Substitutional Ta on the Zn site (Ta(Zn)) in TeZn was studied in DD-RSH-CAM, where its transition level above valence band (+3/+2) equals 0.00 eV, its transition level below conduction band (+3/+2) equals 2.80 eV, its transition level above valence band (+2/+1) equals 0.31 eV, its transition level below conduction band (+2/+1) equals 2.49 eV, its transition level above valence band (+1/0) equals 1.83 eV and its transition level below conduction band (+1/0) equals 0.97 eV.
Within r2SCAN with HSE06 band edges, substitutional Li on the Cd site (Li(Cd)) in orthorhombic Be2CdSe3 (Fdd2) (growth conditions giving the lowest defect formation energy) (remark: further charges may be stable) is found to have a formation energy with Fermi level at valence band top (charge 0) of 0.80 eV and a formation energy with Fermi level at valence band top (charge -1) of 1.12 eV.
Within r2SCAN with HSE06 band edges, substitutional Cl on the O site (Cl(O)) in tetragonal Cd3O5Si (P4/nmm) (Wyckoff site 2c, atomic coordinates 0.25, 0.25, 0.89) (remark: further charges may be stable) is found to have a transition level above valence band (+1/0) of 2.50 eV and a transition level below conduction band (+1/0) of 0.02 eV.
Within DFT (r2SCAN), the (10-10) facet of hexagonal Ga2NiZr6 (P-62m) (outermost layer Zr, subsurface Ga) is found to have an outer atoms move out from slab middle (Zr) of -0.13 Å.
Within r2SCAN with HSE06 band edges, CaZrGeO5 (P-1) is found to have a p type limit above valence band of 1.64 eV and a n type limit below conduction band of 1.28 eV.
Within r2SCAN+rVV10, a neutral vacancy on the Cu sublattice (V(Cu)) in chalcostibite-type CuSbSe2 (in the copper-rich limit) is found to have a unrelaxed formation energy of 0.44 eV.
P on C's site next to interstitial F in 4H-SiC (P63mc) was studied in DFT (r2SCAN), where its binding energy (positive if they attract) (P_C(+1) + F_i(-1) → P_C–F_i(0)) equals 0.69 eV.
A neutral vacancy on the O sublattice (V(O)) in tetragonal Ca4O5Zn (I4) (Wyckoff position 2a at (0, 0, 0.04), O-rich limit) was studied in DFT (r2SCAN), where its unrelaxed formation energy equals 6.02 eV and its change of net moment equals 0.0 μB.
Li at an interstitial site (Li(i)) in NaCl-type OSr was studied in r2SCAN with HSE06 band edges, where its transition level below conduction band (+1/0) equals 0.02 eV.
A neutral vacancy on the Co sublattice (V(Co)) in tetragonal CoTa2 (I4/mcm) (in the cobalt-rich limit) was studied in DFT (r2SCAN), where its defect formation energy equals 2.60 eV.
Within r2SCAN+rVV10, the (001) facet of orthorhombic Br2Cl2CuRb2 (Cmce) (outermost layer Cl, subsurface Rb2CuBr2) is found to have a moment within spheres of topmost atoms (Cu) of 0.55 μB.
Within DFT (r2SCAN), a random alloy of MgGe0.375Si0.625As2 (I-42d) is found to have a volume of 23.9 Å³/atom.
Within r2SCAN+U, a random alloy of Ni0.25Fe0.75WO4 (P2/c) is found to have an energy of formation of -2.02 eV/atom.
Within RPA+ on r2SCAN's orbitals, interstitial Cu (Cu(i)) diffusion in wurtzite BeO (q=+1) (remark: this method missed its lab check) is found to have a migration barrier (within the (0 0 1) plane) of 0.47 eV.
Substitutional F on the S site (F(S)) in orthorhombic CdMg2S2Se (Cmc21) was studied in r2SCAN+rVV10 with HSE06 band edges, where its unpaired electrons (charge +1) equals 0.00, its unpaired electrons (charge 0) equals 1 and its unpaired electrons (charge -1) equals 0.00.
Within DFT (r2SCAN), the (211) facet of filled skutterudite P12Ru4Th (outermost layer Ru (out of ThRu2), subsurface P, from the bulk band edges) is found to have an electron affinity of 3.82 eV.